DFT results

Ba3Ti2PbO9 [Amm2], at 16 GPa by DFT-PBE -> lattice constant a 4.019 Å, b-axis lattice constant 16.95 Å, unit cell dimension c 5.645 Å, mass density 7.418 g/cm3, mean NN distance 2.109 Å, min. Pb–1NN distance 2.009 Å